crystal & symmetry & case & method & remark & result \\
\hline
Ni2AuIn2 & P3m1, no. 156 & at 8 GPa & DFT-r2SCAN & - & density of states within about 0.2 eV of the Fermi energy 0.472 states/eV per atom \\
La2P & I4/mmm, no. 139 & -2.25% biaxial strain in the (001) plane, other dimensions held & DFT (LDA) & - & density of states within about 0.2 eV of the Fermi energy 1.118 states/eV per atom; E_strained − E_unstrained 14.06 meV atom⁻¹; average in-plane stress (σxx + σyy)/2 (tensile > 0) -4.143 GPa \\
TiMoReSe6 & Cm, no. 8 & - & optB88-vdW & - & density of states within about 0.2 eV of the Fermi energy 0.240 states/eV per atom \\
orthorhombic NiGe & - & +1.2% shear strain between [100] and [001] & DFT-r2SCAN & - & density of states within about 0.2 eV of the Fermi energy 0.302 states/eV per atom; E_strained − E_unstrained 0.699 meV atom⁻¹; shear stress 1.401 GPa \\
Mg6Rh2Pt & P-3m1, no. 164 & +1% biaxial strain in the (0001) plane & WC+SOC & - & density of states within about 0.2 eV of the Fermi energy 0.300 states/eV per atom \\
Li8Pb & I4/mmm, no. 139 & on the lattice of Li8Ge & LDA (VWN) & - & density of states within about 0.2 eV of the Fermi energy 0.384 states/eV per atom \\
ordered MoTa0.5Nb0.5As3 & Cm, no. 8 & - & DFT-PBEsol & - & density of states within about 0.2 eV of the Fermi energy 0.470 states/eV per atom \\
USiS & P4/nmm & - & DFT-r2SCAN & - & density of states within about 0.2 eV of the Fermi energy 0.984 states/eV per atom; spin polarisation near the Fermi level 82.63 %; maximum local spin moment 2.059 μB \\
Fe2WCSn & P4/mmm & -2% biaxial strain in the (001) plane & BLYP & - & density of states within about 0.2 eV of the Fermi energy 0.609 states/eV per atom; spin polarisation near the Fermi level -38.31 %; maximum local spin moment 1.804 μB \\
TaCoNiPt & F-43m & - & HSE12s & - & density of states within about 0.2 eV of the Fermi energy 0.487 states/eV per atom; avg. Fermi velocity vF 3.322 10⁵ m/s \\
Hf4CrAlN2 & P-6m2, no. 187 & - & vdW-DF-C09 & doubtful & density of states within about 0.2 eV of the Fermi energy 1.036 states/eV per atom \\
Co2Ir6Ni & Fmmm, no. 69 & - & DFT-r2SCAN & - & density of states within about 0.2 eV of the Fermi energy 1.086 states/eV per atom; spin polarisation near the Fermi level -3.15 %; maximum local spin moment 1.844 μB \\